1. GaAs (gallium arsenide), Ga-site Bi, defect conc. 1E20/cm³, charge 0: HSE06 (partly with r²SCAN force constants) + T-matrix and Boltzmann transport (remark: the same calculation in r2SCAN missed its lab check; from a small supercell, whose images affect the defect strongly) average inverse phonon lifetime due to defects at 0.5 THz 0.26 ns⁻¹, average inverse phonon lifetime due to defects at 1 THz 17 ns⁻¹, average inverse phonon lifetime due to defects at 1.5 THz 74 ns⁻¹, average inverse phonon lifetime due to defects at 2 THz 88 ns⁻¹, average inverse phonon lifetime due to defects at 3 THz 55 ns⁻¹, average inverse phonon lifetime due to defects at 4 THz 13 ns⁻¹
2. hydrogen interstitial (H_i) in low-density amorphous InGaZnO4, density 4.75 g/cc, 168-atom supercell, sample 8, EF at the CBM, referenced to ½H2: r2SCAN (remark: a learned potential made the glass; the activation energy is too high, to judge by measurements) formation plus migration energy for long-range diffusion, from the lowest-energy site, charge state +1 0.32 eV
3. baddeleyite-type hafnia, Hf-site Mo, spin state with total moment 1 μB for defect charge +1 and 2 μB for defect charge 0: DD-r²SCAN transition level ε(0/+) measured from the VBM 2.87 eV, transition level ε(0/+) measured down from the CBM 3.71 eV
4. hydroxylated monoclinic ZrO2(-111) (4.5 bridging OH per nm²) with adsorbed HCl, coverage 0.75 per nm², reacted: split into Cl (on Zr) and H (on O), 1 Cl-H bond opened: HSE06-D3//r²SCAN+rVV10 (remark: not checked against measurements) reactive adsorption energy from the gas (negative if exothermic) -1.96 eV
5. gas-phase reaction Mo(EtCp)(CO)2(NO) → Mo(EtCp)(CO)(NO) + CO: PBE0-D3(BJ) (remark: this method missed its lab check) bond dissociation enthalpy, ΔH_298 227.5 kJ/mol, reaction entropy at a temperature of 298 K and a pressure of 1 bar 152 J/(mol K)
6. clean molybdenum (110) surface, tricarbonyl(trimethylenemethane)ruthenium adsorbed on a full inhibitor layer of bis(dimethylamino)dimethylsilane (bound by SiMe2(NMe2)2 → SiC6H17N2* + ½ H2; 2.0 per nm²), less one molecule per cell,, simulation cell cross-section 1.54 nm²: rev-vdW-DF2//r²SCAN+rVV10 (remark: not checked against measurements; the adsorbed molecule has taken so much charge that it has all but reacted; the inhibitors move aside, over an unknown barrier) adsorption energy for molecular (undissociated) adsorption, negative if favorable -4.83 eV
7. gaseous EtOH, name: ethanol: ωB97X-D3(BJ) minimum bond length d_min(C–H) 1.092 Å, longest C–H bond length 1.099 Å, C–C distance 1.515 Å, length of the C–O bond 1.424 Å, length of the O–H bond 0.960 Å
8. Cu (copper) (space group Fm-3m, cubic), under (110)[1-10] shear, all other stress components relaxed: r2SCAN relative volume change at 1.4% shear strain 0.0 %, relative volume change at 3.5% shear strain 0.0 %, relative volume change at 7% shear strain 0.1 %, relative volume change at 10.5% shear strain 0.2 %, relative volume change at 12.2% shear strain 0.2 %, relative volume change at 14% shear strain 0.3 %
9. Y3In5 (space group Cmcm, orthorhombic), relaxed using the r2SCAN functional, b the shortest axis and c the longest: LAK resistivity–mean free path product for transport along a, constant-λ approximation 21.5 ×10⁻¹⁶ Ω m², product of bulk resistivity and electron mean free path for current along b, with constant mean free path 30.1 ×10⁻¹⁶ Ω m², ρλ along the c axis at constant λ 20.9 ×10⁻¹⁶ Ω m², ρ·λ (constant-MFP model, with ρ taken as 3/Tr σ) 23.5 ×10⁻¹⁶ Ω m²
10. Cl substituting for Al at the Σ3 (112)[1-10] symmetric tilt grain boundary in CsCl-type RuAl, 1.15 solute atoms per nm²: RPBE (remark: not checked against measurements) most-stable-site segregation energy, bulk RuAl same-site reference, negative when bound -0.93 eV
11. β-ZrF4(100) plus one ZrF4 formula unit, reaction Zr* + F* + Ga(NMe2)3(g) → Zr(NMe2)* + GaF(NMe2)2(g) at the added Zr atom (originally bonded to 6 F), 1.54 nm^2 surface supercell: ωB97M-V//r²SCAN+rVV10 (remark: not checked against measurements) reaction energy of the ligand's uptake 0.08 eV
12. Si32C16O48H32 supercell representing OSG (SiCOH) with one CH2 bridge per three oxygen bridges, reaction Si-O + H2 → Si-H + H-O of one molecule with one Si-O bond, one representative site, d(Si–O) = 1.63 Å, ∠Si–O–Si = 128°, attacked Si bound to 4 O, leaving O to 2 Si: transition-state theory on r²SCAN+rVV10 (remark: not checked against measurements; the glass is a bond-switching model; no tunnelling or back reaction) log₁₀(k0/s⁻¹) at 900 °C, with the zero-point term absorbed into the prefactor k0 8.7
13. HfCo3B2 (space group P6/mmm, hexagonal), cell and coordinates from the r²SCAN meta-GGA: PBEsol + Boltzmann transport with a constant mean free path (remark: the same calculation in r2SCAN missed its lab check; the lattice has imaginary phonons at 295 K in one or more functionals; so anisotropic that a polycrystal's value can lie far from the mean) ordinary RH at 295 K (H ∥ a, low-field limit, negative if electron-like) 0.736 ×10⁻¹⁰ m³/C, normal Hall coefficient at 295 K in a weak magnetic field parallel to c (negative for n-type conduction) -3.08 ×10⁻¹⁰ m³/C, direction-averaged ordinary low-field Hall coefficient RH at 295 K (negative for electrons) -0.538 ×10⁻¹⁰ m³/C
14. amorphous Si3N4 with 4.3 NH2 and 4.3 NH per 100 Å² of surface, reaction N-H* + HfCp(NMe2)3 → N-Hf(C5H5)(NMe2)2* + HNMe2 (HfCp(NMe2)3 = (cyclopentadienyl)tris(dimethylamido)hafnium) at a full inhibitor layer of hexafluoroacetylacetone (enol) (bound by Hhfac + NH2* → C5HO2F6* + NH3; 1.7 per nm²), simulation cell cross-section 1.16 nm²: rev-vdW-DF2//r²SCAN+rVV10 (remark: not checked against measurements; its edge-sharing tetrahedra may be unusually reactive; one patch of a glass that a learned potential made; the separated products may be too high; the slab has a lower form) net reaction energy with reactants and products at infinite separation 1.20 eV
15. aqueous-phase scission of the tantalum–oxygen bond in TaO(OH)2-OTaO(OH)2 (a molecular model for Ta2O5) by the OH⁻ ion, microsolvated by 3 additional H2O, c(etchant) = 1 mol/L, bond hydrolysis: r²SCAN-D4/SMD//B3LYP-D4 (remark: this method missed its lab check; includes the metal's uptake of water; the metal may hold too few waters; forms with a further bridge, which can be much lower, were left out) Gibbs free energy of association of the separated reactants into the reactant complex at 25 °C -118.6 kJ/mol, free energy change from the separate reactants to the Ta-O bond-breaking transition state at 25 °C -48.0 kJ/mol, G(product complex) − G(separated reactants) at 25 °C -63.8 kJ/mol
16. gas-phase dissociation GaCl2(NHtBu)⁺ → GaCl2 + NHtBu⁺ (rearranged): ωB97M-V//ωB97X-D3(BJ) (remark: not checked against measurements; the ion is at best metastable) dissociation energy at 0 K -0.29 eV
17. Ta(OEt)5 adsorbed on hydroxylated α-Al2O3(0001), with 15.3 bridging OH per nm², coverage 0.73 per nm², intact: RPBE-D3//r²SCAN+rVV10 (remark: not checked against measurements; counts from the monomer, though the vapour can be largely dimers) binding energy to the surface (negative if bound) -1.92 eV
18. polar orthorhombic ZrO2(001) thin film (space group Pca2_1) with silicon-terminated NiSi2(001) top and bottom electrodes shorted together, single-domain film of 8 cation layers, abrupt interfaces, fluorite NiSi2 coherently strained to the film, cubic fluorite as the polarization reference: LDA on r²SCAN+rVV10 geometries (remark: not checked against measurements; the electrode is strained by up to 5.8%; an electrode reconstructed) out-of-plane electric field Ez inside the film (negative if antiparallel to P) -0.2 MV/cm
19. organosilicate glass (SiCOH) with two methyl groups to three Si (modelled as Si27C18O45H54), one NO molecule, at one cell's lowest site, centred 3.09 Å from the nearest atom of the undisturbed glass, closest contact O to H 2.63 Å, at rest: r²SCAN+rVV10 (remark: the glass is a bond-switching model; the search can miss sites where the gas takes an electron or reacts) maximum guest harmonic frequency in the frozen-host approximation 1990 cm^-1, 2nd highest harmonic frequency of the guest (host atoms fixed) 130 cm^-1, 3rd highest harmonic frequency of the guest (host atoms fixed) 100 cm^-1, 4th highest harmonic frequency of the guest (host atoms fixed) 80 cm^-1, 5th highest harmonic frequency of the guest (host atoms fixed) 70 cm^-1, 6th highest harmonic frequency of the guest (host atoms fixed) 60 cm^-1
20. interstitial N at the metastable form of the coincidence interface of Si-terminated NiSi2(111) with N-terminated TiN(111), optimal segregation site, A = 0.88 nm² per solute, coincidence lattice of 7:12 surface meshes, azimuthal rotation 10.9°, TiN strained by -2.8% and -2.8%: r2SCAN (remark: an idealized interface, with no sites tried inside the TiN; the clean interface may be only metastable) r_min(N–Si) measured from the solute 1.66 Å, r_min(N–Ni) measured from the solute 2.01 Å, N solute charge from Bader analysis -2.12 e, V_Vor(N solute) 11.0 Å³
21. Si0.5Ge0.5(100)-(2×1) with one H per dimer atom, at an adsorbed HCl amount of 2.4 nm⁻², 1.23 nm^2 surface supercell: HSE06//r²SCAN+rVV10 (remark: a rebuilt layer, which a real surface needn't reach; one random arrangement of the alloy; r2SCAN+rVV10 missed its lab check on level shifts) ΔE_vac vs. the unmodified surface (referenced to the potential deep in the slab) 0.34 eV
22. Hf single atom + V_S(top) in free-standing 1T-PtS2 monolayer, where the adatom comes to rest from above, 2D periodic sheet model with 47 atoms: HSE06+rVV10 on r²SCAN+rVV10 geometries highest occupied level relative to vacuum on the atom side -6.27 eV, lowest unoccupied molecular orbital (LUMO) energy with respect to the vacuum on the atom's side of the sheet -4.02 eV
23. GaN (gallium nitride), N-site Ge, charge 0, spin 1/2, about C1 symmetry, nucleus: Ga with 3 N at 1.91 to 1.93 Å and 1 Ge at 2.33 Å, 2.33 Å from the atom with the most spin: r²SCAN on HSE06 geometries (remark: the isotropic part lacks core polarization; in a test radical the isotropic part was over 25% off the all-electron value) ⁶⁹Ga isotropic hyperfine coupling 174 MHz, anisotropic part (A∥ − a_iso)/2 of the ⁶⁹Ga hyperfine interaction 61.4 MHz
24. beta-gallium(III) oxide, Ga vacancy, Ga site with 4 O ligands, mean bond length 1.84 Å, net spin moment 1 μB when the charge is -2 and 0 μB when it is -3, metastable geometry at charge -3: r2SCAN (remark: one charge is never the lowest (negative U); the host also self-traps holes; such barriers missed their lab check, and real ones can be far lower) nonradiative hole capture barrier in the Marcus approximation, charge state -3 before capture 0.06 eV
25. AlFI2 adsorbed on Al-terminated Al3Ti(110): r²SCAN+rVV10//rev-vdW-DF2 (remark: the same calculation in rev-vdW-DF2 missed its lab check) ΔE_ads (negative for stable adsorption) -2.55 eV, formation energy ΔEf with respect to solid aluminum and gaseous HF, HI and H2 -5.70 eV
26. N on O's site in amorphous In-Zn oxide (In:Zn = 2:1), at an O site originally bonded to Zn at 1.94 Å, Zn at 2.03 Å, In at 2.19 Å, In at 2.20 Å: r2SCAN (remark: a learned potential made the glass; not checked against measurements, and a related check on crystals missed; a single hole may be bound too weakly; one site in one model) transition level ε(0/+) measured down from the CBM 0.40 eV, transition level ε(0/+) measured from the VBM 0.44 eV
27. Ga dangling bond backed by two As atoms and one O atom near the Al2O3 interface with the cation-terminated (001) face of In0.5Ga0.5As, 0.5 Å into the In0.5Ga0.5As from interface 1, the upper cation-terminated (001) face of In0.5Ga0.5As against Al2O3, total charge +1, reaction: Ga-H + H on an anion → bare Ga + H2: HSE06 (remark: one path at one site in one model; not checked against measurements) forward activation energy 0.78 eV, back-reaction barrier, Eb,rev 0.18 eV, reaction energy, ΔE 0.60 eV
28. amorphous Ga-Zn oxide (Ga:Zn = 2:1), Ga atom (bonded to 5 O at 1.86 to 1.97 Å), defect-free, quenched sample 2: r²SCAN with semicore states (remark: such values missed their lab check; a learned potential made the glass) ⁷¹Ga C_Q 16.4 MHz
29. the aqueous cleavage of the Si-F bond of Si(OSiH3)3-F (a cluster model of fluorinated SiO2) by acid hydrolysis with H3O⁺, 3 further explicit waters, etchant at 1 mol/L, associative path: ωB97M-V/SMD//B3LYP-D4 (remark: this method missed its lab check; probably too high, as the hydronium must stay beside the bond) free energy of activation ΔG_act (25 °C, max. rise from reactants or any prior minimum) 108.6 kJ/mol, log10(k_Eyring/s⁻¹) per bond at 25 °C with 1 mol/L etchant -6.2, log_10 of the per-bond second-order Eyring rate constant (M⁻¹ s⁻¹) at 25 °C in the dilute limit -6.2
30. HF2⁻-induced Si–C bond scission in SiF3–CH3 (low-k OSG cluster model) in aqueous solution, 2 additional explicit H₂O, etchant at 1 mol L⁻¹, associative reaction path: ωB97M-V/C-PCM//B3LYP-D4 (remark: this method missed its lab check) Gibbs free energy of association of the separated reactants into the reactant complex at 25 °C 30.7 kJ/mol, free energy of TS1 (Si–F formation with H transfer) relative to the isolated reactants at 25 °C 34.3 kJ/mol, ΔG of the first intermediate (adduct) vs. separated reactants at 25 °C 5.0 kJ/mol, ΔG of the second intermediate vs. separated reactants (adduct, 25 °C) 49.6 kJ/mol, Gibbs energy of the third transition state relative to the separated reactants (Si-C breaks and H transfer, 25 °C) 120.5 kJ/mol, G(product complex) − G(separated reactants) at 25 °C -118.7 kJ/mol
31. bare TiN(100), Si atom (bonded to 3 H and N; one of 2 alike) of intact adsorbed trisilylamine, coverage 0.86 per nm²: r²SCAN+rVV10 (remark: at best metastable, as a reacted form is lower) distance from Si to its nearest bonded H neighbour 1.47 Å, longest Si–H bond length 1.50 Å, Si–N bond length 1.77 Å, perpendicular height above the outermost heavy atom of the adsorbate-free substrate 2.8 Å
32. amorphous InZnO_x (In/Zn = 1/1), O atom (bonded to 3 In and 1 Zn; 3.69 Å from the defect) at an O vacancy (charge 0; the missing O was bonded to 2 In and 1 Zn; nearest metals Zn at 1.7 Å, In at 1.7 Å, In at 2.1 Å, In at 3.2 Å and In at 3.4 Å): HSE06 on r²SCAN geometries (remark: such values missed their lab check; a learned potential made the glass; the sign means little, as η is near 1) ¹⁷O quadrupole coupling constant (C_Q) 1.98 MHz